DFT results

Within r2SCAN+rVV10, the reaction GeH3* → GeH2* + H* (decomposition of an adsorbed fragment; the group's H moves to a surface Si atom that is two bonds from its site, and its Ge atom bonds to a surface Si atom that is bonded to its site) at the two atoms of one dimer (Si-GeH3 and Si-H) on otherwise adsorbate-free Si(001)-2×1 at −3.0% in-plane strain (in-plane supercell area 2.22 nm²) (remark: a bare dimer is flat rather than buckled in some state) is found to have a ZPE contribution to the activation energy of -0.11 eV.

Within DFT-PBEsol, wurtzite Ga0.75Sc0.25N with Lu on 8.33% of the cation sites (stress-free, one quasi-random Ga32Sc12Lu4N48 cell, single domain) (remark: the same calculation in r2SCAN+rVV10 missed its lab check) is found to have a piezoelectric charge coefficient (d33) of 15.2 pm/V, a piezoelectric charge coefficient (d31) of -5.8 pm/V, a piezoelectric charge coefficient (d15) of -3.6 pm/V and an effective d33,f of a film clamped by its substrate, along c of 8.81 pm/V.

gaseous Si(CH3)2(N(CH3)2)(cyclo[NSiH2NHSiH2]) was studied in ωB97X-D3(BJ), where its dipole moment μ equals 0.26 D.

Within r2SCAN on r2SCAN+rVV10 geometries, a Cl atom (bonded to Si, and to Ta of the surface) of intact adsorbed SiMe3Cl on distorted cubic TaN(100) without adsorbates (surface coverage 0.65 nm⁻²) (remark: the thin slab distorts; the surface is metastable, as it has a lower form; at best metastable, as a reacted form is lower) is found to have a Bader effective charge of chlorine in the ground state of -0.77 e.